Computed values

compound	symmetry	case	theory	electron effective mass m* [m₀]
Ge₆SeTe₅	Cm, #8	-1% biaxial strain parallel to (001)	DFT (r2SCAN)	0.22
thortveitite-type indium disilicate	-	-	mBJ	0.44
BaSrHf₂O₆	P4/mmm, #123	at 4.5 gigapascals	DFT (r2SCAN)	0.47
LiCaHGeO₄	P2₁, #4	-	rSCAN	0.48